1. Si3N4, N primary knock-on atom (PKA), β-Si3N4-type, C3-axis site, 3 Si neighbours, 182-atom cell, 0 K, knock-on aimed about 3° off one bond, toward its partner, 3° from the nearest bonded-neighbour direction, 87° to the c axis, miss distance 0.1 Å to the Si atom 1.7 Å ahead, single run at 51.4 eV recoil energy: HSE06 on r2SCAN geometries (remark: not checked against measurements) trajectory maximum of E_pot − E_pot(perfect crystal) 41.90 eV
2. cubic GaSb in F-43m, No. 216, Sb primary knock-on atom (PKA), E_PKA = 15.7 eV, one run, T = 0 K, 144 atoms, CN = 4 (Ga), initial velocity ≈3° off [110] and 33° off the PKA→bonded neighbor vector, impact parameter b = 0.2 Å to Sb 4.3 Å ahead: r2SCAN (remark: not checked against measurements) trajectory maximum of E_pot − E_pot(perfect crystal) 12.93 eV